| Crystal | Symmetry | Theory | Remark | Energy relative to the ordered Imm2 structure [meV/atom] |
|---|---|---|---|---|
| Mg₅ZrTa₃ | C2/c, #15 | r²SCAN+SOC | doubtful: it includes the strain energy of another functional's geometry | 0.301 |